[r2SCAN] IrLa2Ru3 in No. 166: field gradient Vzz (Ir) = -25.0 ×10²¹ V/m², field gradient's asymmetry (Ir) = 0.00, quadrupole coupling size (Ir) = 493 MHz, highest NQR line (Ir) = 247 MHz
[r2SCAN+rVV10] C10H15AuClOP in No. 2: field gradient Vzz (Au) = -53.8 ×10²¹ V/m², field gradient's asymmetry (Au) = 0.15, quadrupole coupling size (Au) = 711 MHz, highest NQR line (Au) = 357 MHz
[r2SCAN] Ta8Ir in I4/mmm: field gradient Vzz (Ir) = 28.7 ×10²¹ V/m², field gradient's asymmetry (Ir) = 0.00, quadrupole coupling size (Ir) = 566 MHz, highest NQR line (Ir) = 283 MHz
[r2SCAN] Cr2Pt9Sb in P4/mmm: field gradient Vzz (Cr) = -0.01 ×10²¹ V/m²
[r2SCAN] La2AuAs2O in C2/m: field gradient Vzz (Au) = 49.6 ×10²¹ V/m², field gradient's asymmetry (Au) = 0.29, quadrupole coupling size (Au) = 657 MHz, highest NQR line (Au) = 333 MHz
[r2SCAN] Ir2Y3 in No. 164: field gradient Vzz (Ir) = -8.37 ×10²¹ V/m², field gradient's asymmetry (Ir) = 0.00, quadrupole coupling size (Ir) = 165 MHz, highest NQR line (Ir) = 82.5 MHz
[r2SCAN] AuMn3Pd2 in No. 123: field gradient Vzz (Au) = -0.95 ×10²¹ V/m², field gradient's asymmetry (Au) = 0.00
[r2SCAN] Ni5Pt2Zn2 in No. 2: field gradient Vzz (Pt) = 3.93 ×10²¹ V/m², field gradient's asymmetry (Pt) = 0.67
[r2SCAN] CuIr2Rh2 in No. 164: field gradient Vzz (Ir) = 3.00 ×10²¹ V/m², field gradient's asymmetry (Ir) = 0.00, quadrupole coupling size (Ir) = 59.2 MHz, highest NQR line (Ir) = 29.6 MHz
[r2SCAN] Au2CMn4N in No. 164: field gradient Vzz (Au) = -8.25 ×10²¹ V/m², field gradient's asymmetry (Au) = 0.79, quadrupole coupling size (Au) = 109 MHz, highest NQR line (Au) = 60.0 MHz, field gradient's asymmetry (C) = 0.22
[r2SCAN] Y3RhPt2Zn2Sn in Amm2: field gradient Vzz (Sn) = -2.23 ×10²¹ V/m²
[r2SCAN] CrIr3 in No. 194: field gradient Vzz (Ir) = 4.77 ×10²¹ V/m², field gradient's asymmetry (Ir) = 0.93